Computed values

Within r²SCAN+rVV10 on rev-vdW-DF2 geometries, an ordered monolayer of the thiol C8H18S (R-SH → RS* + ½ H2, R = octyl) on clean Cu(110) (coverage 3.72 molecules nm⁻², 1 per surface cell) (remark: not checked against measurements; without the metal adatoms that real thiolates bind; a thicker slab binds a little more weakly) is found to have an energy change per molecule on reaction of the gas with the uncoated surface (negative if energy is released) of -2.27 eV.
Within HSE06, Ga on Si's site in 3C-SiC (space group F-43m) (3C polytype, charge 0, spin 1/2, about C3v symmetry, nucleus: Si with 4 C at 1.88 to 1.89 Å, 3.47 Å from the atom with the most spin, mean of 3 alike) is found to have a N↑ − N↓ in the atom's Voronoi cell of -0.001 electrons, a s-projected spin magnetization within the atom's PAW sphere of -0.001 electrons, a PAW-sphere p spin population of the atom of -0.002 electrons and a d-orbital spin population in the atom's PAW sphere of 0.002 electrons.
A primary knock-on tungsten atom in tungsten diselenide (2H, PKA with 6 Se neighbours, 150 atoms, T = 0 K, r2SCAN+rVV10 lattice, ≈3° from one bond vector, heading into that neighbour, 3° from the closest bond vector, θc = 131°, passing 0.1 Å from the Se atom 2.5 Å ahead, one run with E_PKA = 17.2 eV) was studied in r²SCAN (remark: not checked against measurements), where its maximum potential energy along the trajectory relative to the perfect crystal equals 15.08 eV.
Within HSE06, Ru on In's site in bixbyite In2O3 (space group Ia-3) (on the In site with 6 O neighbours at a mean 2.18 Å, net spin 3 μB at charge +2 and 2 μB at charge +1) (remark: the host also self-traps holes; such energies were too low in their lab check) is found to have a vertical transition energy for radiative hole capture, initial charge state +1 of 0.62 eV and a Franck-Condon photoionization energy for hole release from charge +2 of 2.06 eV.